Computed values

r2SCAN gives an O atom (bonded to 2 In and 1 Zn; to 3 In and 1 Zn without the defect; 3.60 Å from the defect) at interstitial H (charge -1; as a hydroxyl; nearest metals Zn at 2.3 Å, In at 2.6 Å, Zn at 2.9 Å, In at 2.9 Å and Ga at 2.9 Å) in a-InGaZnO₄ (low density, 5.53 g/cc) (remark: such values missed their lab check; a learned potential made the glass; metals trap two of the electrons, and in HSE06 such forms are almost never as stable as charge +1) a quadrupole coupling C_Q of ¹⁷O of 4.24 MHz and a field-gradient asymmetry η of 0.34.